First-principles data

r2SCAN+rVV10 gives BeZnSe₂ (R3m) a density of 4.89 g/cm³, an energy above competing phases of 40 meV/atom and a cohesive energy of 3.59 eV/atom. DFT (r2SCAN) gives Nd₃Li₄Ge₄ (Immm) a density of 5.59 g/cm³, an energy above competing phases of -10 meV/atom and a states at Fermi level of 0.23 per eV per atom. DFT (r2SCAN) predicts that NbAsO4 (Pna21) has a density of 4.79 g/cm³, an energy above competing phases of 30 meV/atom and a cohesive energy of 5.60 eV/atom. r2SCAN+U predicts that Tl₂Ti₂GeMoO₁₀ (Pna2₁) has a density of 5.49 g/cm³ and an energy above competing phases of 48 meV/atom.